Simulation summary

According to optPBE-vdW, a V_Hf[0] center (7-fold site) in hafnium zinc antimonide Hf5ZnSb3 (P63/mcm) (36-atom supercell, referenced to the pure elements) (remark: doubtful: it includes the strain energy of another functional's geometry) has a formation enthalpy of 1.04 eV.
According to r²SCAN, the (110) facet of HfFeIrGa intermetallic (F-43m) (6.5 Å slab) has a DOS within ~0.2 eV of EF of 0.697 states/eV per atom, a spin polarisation of the electronic states near the Fermi level of -42.68 % and a maximum site-projected spin moment of 2.663 Bohr magnetons.
At the MEAM (force field) level, Co2Cu5 intermetallic (R-3m) shows a second-order elastic constant C44 of 46.18 GPa, a Poisson's ratio νH in the Hill approximation of 0.339, a vL (polycrystal) of 5.184 km/s, a S-wave velocity of the polycrystalline material of 2.559 km/s and a Debye temperature from elastic wave velocities of 377.8 K.
At the BEEF-vdW level, the (100) facet of S2Sb5Se5 (C2/m) (13.1 Å slab) shows a DOS within ~0.2 eV of EF of 0.208 states/eV per atom.
At the PBEsol+D3 level, a Sn_Ge center (site 5 of 5) in Ge13Si (R3) (1 of 52 replaced) (remark: doubtful: it includes the strain energy of another functional's geometry) shows a substitutional energy of 0.24 eV.
At the PBEsol level, the (010) facet of strontium hafnium telluride Sr2HfTe4 (Pbam) (19.7 Å slab) shows a γ_surf of 0.50 J/m^2.
According to N12, Y3AgCu2 intermetallic (P4/mmm) has a calculated band gap Eg of 0.00 eV.
At the HSE06 level, N8SiSn5 (R-3m) shows a me* of 0.17 m0.
At the PBEsol level, a Cu_Ru center in barium calcium ruthenium oxide Ba3CaRu2O9 (P-3m1) (Cu doping level: 16.7%) shows a spin polarisation of the electronic states near the Fermi level of 23.66 %, a M_tot per cell of 3.285 Bohr magnetons and a maximum site-projected spin moment of 1.099 Bohr magnetons.
At the PBEsol level, C4Hf5N (C2/m) shows an average volume per atom of 12.1 Å3/atom.
According to PBEsol, a (101) film of Sc5Pd4Al (about 10 Å thick ({510} on the underlying cubic axes), with Rh for the outermost Pd) has an average distance from each atom to its closest neighbor of 2.704 Å, a thickness between the outermost atoms of 9.094 Å and a distance from a substituent to the closest unsubstituted atom of the slab of 2.558 Å.
According to PBEsol, the titanium tantalum carbide Ti5TaC5 (P-1) (remark: doubtful: it relaxed to a cell whose proportions differ from the given one's by over 8%) has a DOS within ~0.4 eV of EF of 0.356 states/eV per atom.
At the PBEsol level, the (110) facet of TiMnAl2 intermetallic (P4/mmm) (7.8 Å slab) (remark: doubtful) shows a γ_surf of 1.98 J/m^2.
At the PBEsol level, Co3Ni3Cu10 intermetallic (Cmmm) shows a calculated band gap Eg of 0.00 eV.
At the MS-B86bl level, a neutral As interstitial in GaAlAs2 (Pm) (48-atom cell, from the pure elements) (remark: doubtful: it includes the strain energy of another functional's geometry) shows a formation enthalpy of 3.54 eV.
According to HSE06, a V_Ge[0] center (site 4 of 4) in barium iridium germanide Ba3Ir4Ge16 (Fmmm) (simulation box of 46 atoms) has a DOS within ~0.4 eV of EF of 0.357 states/eV per atom.
According to PET-OMAD-S+D3(BJ) (machine-learned potential), the (10-10) surface of SrNiO3 (P63mc) (13.9 Å film) has a γ_surf of 1.00 J/m^2.
At the DSH level, a B_Ga[0] center in BGaP2 (Pmc21) (simulation box of 32 atoms) shows a calculated widest gap in the density of states around EF of 1.074 eV and a calculated occupied-unoccupied gap of 1.074 eV.
At the r²SCAN level, the (0001) facet of Au2Ga2Sn intermetallic (P63/mmc) (6.4 Å slab) (remark: doubtful) shows a work function φ of 4.36 eV.
At the PBEsol level, tetragonal PbTiO3 (P4mm) (remark: doubtful: it relaxed to a cell whose proportions differ from the given one's by over 8%) shows a median of the optical transition energies of 5.653 eV.
At the MACE-MPA-0 (machine-learned potential) level, a Pb_Sn center in S2Se2SnW (P-6m2) (1 of 4 replaced) (remark: doubtful: it includes the strain energy of another functional's geometry) shows a substitutional energy of 1.09 eV.
At the r²SCAN level, a C_O center in titanium copper oxide Ti3Cu3O (Fd-3m) (1 of 4 replaced) shows a cell length a of 11.19 Å, an average distance from the impurity site to the 6 nearest atoms of 2.090 Å and a relative variation of the volume per atom of 0.574 %.
At the HSE06 level, a (100) film of MgPt2In (about 8 Å thick ({110} on the underlying tetragonal axes), with Sn for the outermost In) (remark: doubtful) shows a DOS within ~0.2 eV of EF of 0.274 states/eV per atom.
At the mBEEF level, Mg6PtIn2 intermetallic (P31m) shows a DOS within ~0.4 eV of EF of 0.353 states/eV per atom.